Computed values

With r2SCAN meta-GGA, we obtain for Fr₂CrS₂ in Ibam a minimum spin-wave velocity of 4.1 km/s.

With r2SCAN meta-GGA, we obtain for Sr₂MnN₃ in Cmce a minimum spin-wave velocity of 4.9 km/s.

Calculations on MoMnSb in F-43m with r2SCAN meta-GGA (remark: The state that began with all its spins parallel has lost its moments, and lies 5.6 meV per spin above this order in r2SCAN, which is far less than parallel spins do in the model. So its spins don't follow the model, and none of these values can be relied on) yield a minimum spin-wave velocity of 18 km/s.

With r2SCAN meta-GGA, we obtain for La₄Co₃O₉ in Pnma a minimum spin-wave velocity of 2.4 km/s.

Calculations on LiY2MnS5 in Cmc21 with r2SCAN meta-GGA yield a minimum spin-wave velocity of 1.1 km/s.

Calculations on V₄SiSb₂ in I4/mcm with r2SCAN meta-GGA (remark: The state that began with all its spins parallel has lost its moments, and lies 89 meV per spin above this order in r2SCAN, which is far less than parallel spins do in the model. So its spins don't follow the model, and none of these values can be relied on) yield a minimum spin-wave velocity of 49 km/s.